According to EAM (force field), Al18 Ni3 Ta1 Ti2 (C2) has a shear modulus (Hill average) of 32.31 GPa, a Young's modulus (Hill average) of 85.07 GPa, a highest zone-centre vibration of the computed cell of 304.5 cm⁻¹, an energy of mixing from TiNiAl6 and TaNiAl6 in the C2 structure of -0.575 meV/atom, a Poisson's ratio (Hill average) of 0.317 and a longitudinal speed of sound in a polycrystal of 5.456 km/s.
According to PET-OMat-S (machine-learned potential), the (110) surface plane of Co3 Fe5 Ni1 Pt1 (P4mm) (3.8 Å film) has a surface energy of 2.19 J/m2.
At the PBEsol level, a neutral vacant Rh site (site 2 of 3) in Ni2 Rh5 (I4/mmm) (35-atom cell) shows a density of states within about 0.4 eV of the Fermi level of 1.550 states/eV per atom, a spin polarisation near the Fermi level of -10.98 %, a net spin moment of the cell of 5.731 μB and a largest spin moment on one atom of 0.484 μB.
At the PBEsol+DMFT level, Co3 Ni1 Pd1 (Cmcm) shows a largest lasting moment of a d shell in the paramagnet of 1.128 μB, a largest instantaneous moment of a d shell of 1.714 μB and a mass enhancement of the quasiparticles of 2.455.
According to r2SCAN+rVV10, the (100) surface plane of Fe1 Pd8 (I4/mmm) (8.2 Å film) (remark: doubtful: it includes the strain energy of another functional's geometry) has a surface energy of 2.21 J/m2.
At the r2SCAN level, Ga1 Ni1 Pt1 (C2/m) shows a formation energy of -0.49 eV/atom.
According to r2SCAN+D3(BJ), a neutral vacant N site (site 3 of 7) in Al1 Ga6 N7 (Cm) (28-atom cell) (remark: doubtful) has a net spin moment of the cell of 0.499 μB and a largest spin moment on one atom of 0.043 μB.
At the PET-OMat-S (machine-learned potential) level, As3 S1 Te4 Y8 (R-3m) shows a bulk modulus of 67 GPa.
According to HSE06, the (11-20) surface plane of ordered In0.75Al0.25Sb (P3m1) (11.3 Å film) has an electron affinity of 3.65 eV.
At the HSE06 level, the (11-20) surface plane of Co1 Cs1 F3 (P6_3/mmc) (9.3 Å film) (remark: doubtful: the reference from which the result counts may be unsound) shows a surface energy of 0.14 J/m2.
At the r2SCAN level, alpha-Zr2N2S shows a computed smallest direct gap of 1.961 eV.
At the r2SCAN level, In replacing Zr in O7 V2 Zr1 (Pa-3) (1 in 4) shows a substitution energy of 8.28 eV.